DFT results

According to DFT-r2SCAN, diffusion of interstitial Cl in TaN (P6̄2m, #189) (at the rate-limiting saddle point for three-dimensional migration, Cl adjacent to 4 Ta and 6 N, host N shifted off the lattice sites, while at equilibrium Cl replaces one N and pushes it out) has a smallest ħω of the three localized Cl modes in a rigid host lattice of 49 meV, an intermediate ħω of the three localized Cl modes in a rigid host lattice of 63 meV and an energy of the highest of the three local vibrational modes of Cl in a frozen host lattice of 69 meV.
According to DFT-r2SCAN, Cl at a vacancy trap on the Al sublattice of ScAl (Pm3̄m, #221) (1 Al and 4 Sc around the chlorine atom) has a smallest ħω of the three localized Cl modes in a rigid host lattice of 22 meV, an intermediate ħω of the three localized Cl modes in a rigid host lattice of 37 meV and an energy of the highest of the three local vibrational modes of Cl in a frozen host lattice of 37 meV.
According to DFT-r2SCAN, a Clᵢ center in Ni₃Al (Pm3̄m, #221) (another low site, Cl next to 6 Ni, host Ni displaced off the lattice sites, 1.21 Å from the nearest ideal Ni site) (remark: run without spin, though r2SCAN would give the crystal moments) has a smallest ħω of the three localized Cl modes in a rigid host lattice of 47 meV, an intermediate ħω of the three localized Cl modes in a rigid host lattice of 47 meV and an energy of the highest of the three local vibrational modes of Cl in a frozen host lattice of 52 meV.
According to DFT-r2SCAN, diffusion of interstitial Cl in Mo₃Al (Pm3̄n, #223) (at the top of the highest barrier on the 3D diffusion pathway, 1 Al and 3 Mo neighboring Cl) has an energy ħω of the lower of the two Cl modes transverse to the diffusion path (frozen lattice) of 47 meV and a higher Cl vibrational frequency ħω normal to the jump path in a rigid host lattice of 63 meV.